DFT results

* Ba₆SrCa₅Mg₄ (space group C2/m, No. 12): vdW-DF-cx (remark: doubtful: it includes the strain energy of another functional's geometry) energy of mixing from Ba3Sr3Mg2 and Ba3Ca3Mg2 in the Immm structure -0.642 meV/atom